Simulation summary

Calculations on HT-clinoenstatite magnesium metasilicate with DD-RSH-CAM yield a calculated DD-RSH-CAM minimum direct gap minus fundamental gap of 0.15 eV.

Calculations on Hf₈C₃N₂ (C2/m, No. 12) with r2SCAN yield a bandwidth of hyperbolic dispersion of 0.00 eV, a CIELAB chroma C*ab of 5, a L* of 75.4, a red–green coordinate a* of -1, a b* of 5 and a smallest principal value of ħω_p of 2.62 eV.

With HSEsol, we obtain for Nd₃Cu₃Sb₄ (I4̄3d, No. 220) an enthalpy of formation of -0.97 eV atom⁻¹.

With r2SCAN, we obtain for ZrTaOs (P4/nmm) a calculated Eg of 0.00 eV.

With r2SCAN, we obtain for Zn2AlO2N (Cmc21) a ρ_calc of 4.99 g/cm3, a decomposition energy (negative if stable) of 11 meV atom⁻¹ and a cohesive energy of the solid of 4.51 eV atom⁻¹.

With r2SCAN, we obtain for the (101̄2) facet of In₂BAs₃O₁₂ (P6₃/m, No. 176) a specific surface energy of 0.91 J m-2.

Calculations on TiTa₂Mo (F4̄3m, No. 216) with r2SCAN yield a ρ_calc of 12.38 g/cm3, a decomposition energy (negative if stable) of 128 meV atom⁻¹, a cohesive energy of the solid of 6.55 eV atom⁻¹ and a total DOS at the Fermi energy of 1.48 per eV per atom.

Calculations on epsilon-indium sulphide (start: r²SCAN, carriers: holes) with G0W0 from r2SCAN, with spin-orbit coupling where it matters, averaged at 300 K, over all directions yield a G₀W₀ mean hole effective mass mh* of 0.90 m_0.